{"compound": "Ni3Si", "space_group": "Pm-3m", "system": "Ca solute, Δμi ≤ 0 and vacancy E_f ≥ 0 as the only bounds on the rich limits, no limits from other compounds", "method": "RPBE on r2SCAN geometries", "remark": "the same calculation in r2SCAN missed its lab check; this route is in doubt", "Q (V_Ni mechanism, equilibrium, Ni-rich, from the most stable site) [eV]": 3.47, "equilibrium Ea for Ni-vacancy-assisted diffusion from the ground-state site, Si-rich [eV]": 1.43}